{"compound": "α-cristobalite SiO2(101) with 4.9 single silanols per nm²", "system": "band of the bend of OH bonded to Hf (one mode per cell) at the reacting site after the step Hf-O-H* + Ti(OMe)4 → Hf-O-Ti(OMe)3* + MeOH (earlier: HfCl4 binds at O-H and loses Cl as HCl, then H2O replaces the grafted group's Cl with OH, releasing HCl (three times)), 1.6 nm² cell", "method": "r²SCAN+rVV10", "remark": "not checked against measurements; the product may have lower forms; less sure, as it couples to atoms that were held", "IIR per cell (E ⊥ surface) [km/mol]": 98}